Calculated properties

intermetallic YAuAgIn, slab cut parallel to the (110) plane, approximately 10 Å thick, with Cu on the outermost Ag sites by r²SCAN => electron work function 3.7 eV
PdCd, (110) film, about 11 Å thick, with Zn for the outermost Cd by TM => electron work function 4.3 eV